* monoclinic Mg8Pt2Au [C2/m, #12]: DFT (r2SCAN) average Bader charge of Mg 1.48 e, average Bader charge of Pt -4.16 e, average Bader charge of Au -3.54 e
* orthorhombic Gd3In5 [Cmcm, #63]: DFT (r2SCAN) average Bader charge of Gd 1.35 e, average Bader charge of In -0.81 e